crystal	space group	case	theory	computed band gap [eV]
(100) BaSeS3 surface	P2_1/m	21.7 Å film	HSE06@PBE	1.88
HfNF	P-1	(001) surface, 15.9 Å film	HSE06@PBE	3.20
(100) Mn2Al5 surface	P4/mbm	13.2 Å film	DFT (PBEsol)	0.00
CaMgO4	P21/c	(001) surface, 10.3 Å film	DFT (PBE)	3.21
(010) BaAu2PbO4 surface	C2/m	3.8 Å film	revPBE	0.62
AgCoO2	R-3m	(11-20) surface, 7.1 Å film	DFT (LDA)	0.00
Zn2AsBr	R3m	(11-20) surface, 8.1 Å film	DFT (LDA)	1.13
Sb4SeTe5	C2/m	sheet, 1 layer	DFT (LDA)	0.55